Computed values

1. OH-terminated α-cristobalite SiO2(101) with 4.9 single Si-OH groups per nm², band of the rock of CH3 bonded to Si (mixed with the antisymmetric Si-C stretch of CH3 bonded to Si; the 2nd highest in wavenumber of 3 such; 2 modes per cell) at the reacting site after the step O-H* + SiMe3(NMe2) → O-SiMe3* + HNMe2, computational cell 1.6 nm² in area: PBEsol (remark: not checked against measurements; the product may have lower forms) infrared intensity I⊥ (per cell, field perpendicular to the surface plane) 1.2 km/mol
2. β-Si3N4(0001) surface terminated with 6.0 NH2 and 6.0 NH per nm², band of the antisymmetric Si-N stretch of NH bonded to two Si (mixed with the rock of NH2 bonded to Si; one mode per cell) at the reacting site after the step N-H* + Hf(NEtMe)4 → N-Hf(NEtMe)3* + HNEtMe, computational cell 1.5 nm² in area: rev-vdW-DF2 (remark: not checked against measurements; the product may have lower forms) infrared intensity I⊥ (per cell, field perpendicular to the surface plane) 2.2 km/mol
3. pristine Si(001)(2×1), band of the symmetric B-H stretch of BH2 bonded to Si and Sn (one mode per cell) at the reacting site after the step BH3(g) → BH2* + H* (at the two atoms of one dimer (bare Si and bare Sn)), computational cell 2.4 nm² in area: PBEsol (remark: not checked against measurements; the product may have lower forms) infrared intensity I⊥ (per cell, field perpendicular to the surface plane) 12 km/mol